Computed values

PBEsol predicts that the Ti-Cu-Al compound TiCu2Al (space group P4mm) has a near-Fermi-level density of states (DOS, window half-width ≈ 0.4 eV) of 0.460 states/eV per atom.